Simulation summary

[DD-r²SCAN] α-Al2O3 (R-3c), Au on Al's site, net spin 2 μB at charge 0 and 1 μB at charge -1: transition level above valence band (0/-1) = 4.65 eV, transition level below conduction band (0/-1) = 5.50 eV
[PBEsol on r²SCAN geometries] excess Ir atom in non-crystalline Hf2Si2O5N2, averaged over cells with only the lowest-energy site of each counted (remark: not checked against measurements; a learned potential made the glass): transition level above valence band (+3/+1) = 0.61 eV, transition level above valence band (+1/-1) = 1.48 eV
[r²SCAN+rVV10 with HSE06 band edges] rhombohedral Bi2Se3 (R-3m), interstitial O (remark: a lower state may be missing; spin-orbit coupling matters here, and is left out; this method missed its lab check): transition level above valence band (0/-2) = 0.49 eV, transition level below conduction band (0/-2) = 0.32 eV
[DD-r²SCAN] monoclinic ZrO2 (P21/c), Ir on Zr's site, net spin 2 μB at charge +1 and 1 μB at charge 0 (remark: the spin is unsure): transition level above valence band (+1/0) = 2.08 eV, transition level below conduction band (+1/0) = 3.93 eV
[hybrid DFT (HSE06)] 4H-silicon carbide, Mg substituting for Si neighboring a Si-on-C antisite (Mg_{Si}–Si_{C}), hexagonal (h) Si site and quasicubic (k) C site, spin moment 1 μB (q = +1) and 0 μB (q = 0), metastable at q = 0 (remark: it has rearranged away from the named sites; one charge is never the lowest (negative U)): transition level above valence band (+1/0) = 0.87 eV, transition level below conduction band (+1/0) = 2.27 eV
[r²SCAN with HSE06 band edges + a polaron self-interaction correction] zirconium silicate (ZrSiO4) (No. 141), Ce substituting for Si (Ce_{Si}) (remark: less sure for a partly filled d or f shell; a charge may not be stable; the host's gap may be too narrow; not checked against measurements): transition level above valence band (+1/0) = 1.22 eV, transition level below conduction band (+1/0) = 5.23 eV
[DD-PBE0 on r²SCAN geometries] an extra Ni atom in amorphous Si4O5N2, mean over cells' lowest sites (remark: not checked against measurements; a learned potential made the glass): transition level above valence band (+2/+1) = 2.51 eV, transition level above valence band (+1/-1) = 4.18 eV
[r²SCAN with HSE06 band edges] ordered In0.5Al0.5P (No. 115), Ir substituting for In (Ir_{In}) (remark: spin-orbit coupling matters here, and is left out; less sure for a partly filled d or f shell): transition level above valence band (+1/0) = 0.83 eV, transition level below conduction band (+1/0) = 1.44 eV, transition level above valence band (0/-1) = 1.38 eV, transition level below conduction band (0/-1) = 0.88 eV